According to PBEsol, Nb2NiAs in P21/m has a volume per atom of 15.1 Å^3/atom.